First-principles data

| formula | symmetry | case | theory | remark | result |
|---|---|---|---|---|---|
| NbNiSn | #216 | at 3 GPa | OFR2 | - | density of states within about 0.2 eV of the Fermi level 1.206 states/eV per atom; mean Fermi velocity 2.310 10⁵ m/s |
| TiGe | #194 | - | HISS+SOC | - | density of states within about 0.2 eV of the Fermi level 0.135 states/eV per atom |
| YAgAl | P-62m | on the lattice of YCuAl | LAK | - | density of states within about 0.2 eV of the Fermi level 0.454 states/eV per atom |
| SrMgPtGe2 | #119 | +2.25% biaxial strain in the (001) plane, other dimensions held | r2SCAN | - | density of states within about 0.2 eV of the Fermi level 0.346 states/eV per atom; energy relative to the unstrained cell 10.56 meV/atom; mean in-plane stress, positive in tension 3.420 GPa |
| Ni2In3 | P-3m1 | -0.8% uniaxial strain along [11-20] | LDA (VWN) | - | density of states within about 0.2 eV of the Fermi level 0.335 states/eV per atom |
| TiMo2 | #227 | - | r2SCAN | - | density of states within about 0.2 eV of the Fermi level 0.534 states/eV per atom; Drude plasma energy (mean over directions) 4.987 eV; resistivity times mean free path, ρλ (mean over directions) 12.10 10⁻¹⁶ Ω m² |
| TiNi5P | P4/mmm | - | LDA | - | density of states within about 0.2 eV of the Fermi level 0.519 states/eV per atom |
| TaAu | #123 | - | TPSS | - | density of states within about 0.2 eV of the Fermi level 0.702 states/eV per atom; mean Fermi velocity 6.066 10⁵ m/s |
| MoPdZn2 | #123 | on the lattice of NbPdZn2 | PBEsol | doubtful: it relaxed to a cell whose proportions differ from the given one's by over 8% | density of states within about 0.2 eV of the Fermi level 0.530 states/eV per atom; mean Fermi velocity 4.998 10⁵ m/s; Drude plasma energy (mean over directions) 5.610 eV; Drude plasma energy (in the basal plane) 5.900 eV; Drude plasma energy (along c) 4.979 eV; resistivity times mean free path, ρλ (mean over directions) 9.216 10⁻¹⁶ Ω m² |
| HfZr3Pt2N2 | P3m1 | - | mBEEF | - | density of states within about 0.2 eV of the Fermi level 0.715 states/eV per atom |
| Ti3Mo2 | #166 | - | r2SCAN | - | density of states within about 0.2 eV of the Fermi level 1.175 states/eV per atom; Drude plasma energy (mean over directions) 3.963 eV; Drude plasma energy (in the basal plane) 3.543 eV; Drude plasma energy (along c) 4.691 eV; resistivity times mean free path, ρλ (mean over directions) 9.687 10⁻¹⁶ Ω m²; resistivity times mean free path, ρλ (in the basal plane) 11.05 10⁻¹⁶ Ω m² |
| CaAuLiGe2 | #119 | - | optB88-vdW | - | density of states within about 0.2 eV of the Fermi level 0.323 states/eV per atom |